anti-CdI2-type Ta2C
functional: LDA
formation energy from the elements: -0.66 eV/atom
experiment: formation enthalpy -51 kcal/mol (298 K)

LaInS2 (space group R-3m, no. 166)
functional: r2SCAN
formation energy from the elements: -1.64 eV/atom

LaCe2SnO (space group P4/mmm, no. 123)
functional: r2SCAN
remark: doubtful
formation energy from the elements: -1.64 eV/atom

Zr3SiN (space group Cmcm)
functional: PET-OMat-S (machine-learned potential)
formation energy from the elements: -1.23 eV/atom

SrLi2Pd (space group Cmcm, no. 63)
functional: PBEsol
formation energy from the elements: -0.29 eV/atom

Ba2CdSe2F2 (space group P-4m2)
functional: PBEsol
formation energy from the elements: -2.45 eV/atom

C2H8BrN (space group C2/m)
functional: N12
remark: doubtful: it includes the strain energy of another functional's geometry
formation energy from the elements: -0.31 eV/atom

C16H4Cl4Bi4 (space group P-1, no. 2)
functional: r2SCAN+D3(BJ)
formation energy from the elements: 0.33 eV/atom

WMo5N3 (space group P3m1, no. 156)
functional: r2SCAN+SOC
formation energy from the elements: -0.27 eV/atom

B4BiAsSb2 (space group Amm2)
functional: vdW-DF2
formation energy from the elements: 0.53 eV/atom

InSb2Se (space group P-1, no. 2)
functional: PBEsol
formation energy from the elements: -0.16 eV/atom

Y2CoPt (space group P4/mmm, no. 123)
functional: HSE06
formation energy from the elements: -0.88 eV/atom

FeTi2Te4 (space group C2/m, no. 12)
functional: PET-OMat-S (machine-learned potential)
formation energy from the elements: -0.51 eV/atom

Au4Ga3P3 (space group P3m1, no. 156)
functional: AM05
formation energy from the elements: 0.11 eV/atom

A15 Zr3Au
functional: HSE06
remark: doubtful: it includes the strain energy of another functional's geometry
formation energy from the elements: -0.35 eV/atom

ordered Hf3.5Ti0.5CN (space group Pmm2, no. 25)
functional: HSE06
remark: doubtful: it includes the strain energy of another functional's geometry
formation energy from the elements: -1.05 eV/atom